Simulation summary

r2SCAN+D3(BJ) predicts that a (010) slab of Zr5In in Cmmm (film thickness 13.6 Å) (remark: doubtful: it includes the strain energy of another functional's geometry) has a surface energy of 2.1 J/m².

r2SCAN meta-GGA gives the (110) surface of MgAuAg3 in Cmcm (7.9 Å film) a surface energy of 1.1 J/m².